Computed values

rock-salt TaC [Fm-3m], at 4 GPa by r2SCAN -> electron-phonon interaction constant lambda 0.944, mean free path of electrons at room temperature 3.832 nm; vs experiment: TaC (Fm-3m) at ambient pressure: electron–phonon coupling constant = 0.62
cubic Cu$_3$Pt [Pm$\bar{3}$m, cubic] by PBEsol (remark: doubtful) -> electron-phonon interaction constant lambda 0.126, mean free path of electrons at room temperature 28.57 nm